Computed values

Task: estimate the r²SCAN+rVV10 result for a (211) slab of La$_4$Te$_3$ (I$\bar{4}$3d).
Answer: surface formation energy 0.98 J/m^2